Computed values

Within r2SCAN-L, Cu on the Ni site (CuNi) (5-fold site) in monoclinic HfTi2Ni2Si3 (Pm) (sublattice concentration 1/8) (remark: doubtful: it includes the strain energy of another functional's geometry) is found to have an energy of substitution of 0.74 eV.

The (001) face of monoclinic Sr2Pt2Al3 (C2/m) (12.9 Å thick layer) was studied in GGA-PBEsol (remark: doubtful), where its density of states N(E) averaged over approximately EF ± 0.2 eV equals 0.419 states/eV per atom.

The (110) face of tetragonal ZrInSn2 (P4/mmm) (5.5 Å thick layer) was studied in mBEEF (remark: doubtful), where its density of states N(E) averaged over approximately EF ± 0.2 eV equals 0.775 states/eV per atom.

The (101) surface of Ti5Se4 (I4/m) (9.7 Å film) was studied in GGA-PBEsol, where its electron work function equals 3.50 eV.

The (010) face of orthorhombic Na2PtS2 (Immm) (9.9 Å thick layer) was studied in HISS+SOC, where its IP equals 5.70 eV.

Within r2SCAN+rVV10, a neutral missing Cl atom (VCl) (next to 1 Mg and 2 Mn) in a sheet of Mg2MnCl6 (supercell size: 27 atoms) (remark: doubtful) is found to have an electron affinity (EA) of 3.50 eV.

Mg2Y3Au3In (Amm2) was studied in r²SCAN, where its density of states N(E) averaged over approximately EF ± 0.2 eV equals 0.648 states/eV per atom.

Within HSE, the (100) surface of Rb2PdH2 (I4/mmm) (10.6 Å film) is found to have a computed E_gap of 0.00 eV.

A neutral missing O atom (VO) (site 2 of 6) in angelellite (Fe4As2O11) (supercell size: 34 atoms) was studied in HSE (remark: not the ground state), where its maximum displacement of a host atom from its unrelaxed position equals 0.232 Å.

Within BLYP+D3(BJ), monoclinic Ba4ZnCdAs2Sb2 (Cm) (remark: doubtful: the gap is so narrow that the bands may be inverted) is found to have an effective mass of electrons of 0.13 mₑ.

Within HSE, Ag on the Au site (AgAu) in hexagonal LiAuC2 (P-6m2) (sublattice concentration 1/12) is found to have a computed maximum gap around the Fermi energy of 2.093 eV and a computed highest occupied to lowest unoccupied eigenvalue gap of 2.093 eV.

Within MACE-MPA-0 (machine-learned potential), monoclinic Ti2NbPd8 (C2/m) is found to have a compression modulus of 167 GPa.

A neutral missing F atom (VF) in tetragonal Sr2Cu2SSeF2 (P4mm) (supercell size: 32 atoms) was studied in GGA-PBEsol, where its net μ_spin per cell equals 0.926 Bohr magnetons and its largest atomic spin magnetic moment equals 0.031 Bohr magnetons.

Within DFT-LDA, tetragonal Pd5Ni2 (I4/mmm) is found to have a net magnetization of 0.35 μB/atom.

Mg3Ag4Al (I4/mmm) was studied in SOGGA (remark: doubtful: it includes the strain energy of another functional's geometry), where its E_f equals -0.22 eV/atom.

Within r²SCAN, the (110) face of anatase-type ZrO2 (4.2 Å thick layer) is found to have an electron affinity (EA) of 2.27 eV. Measurements on ZrO2 (phase not stated) find an electron affinity of 2.4 eV.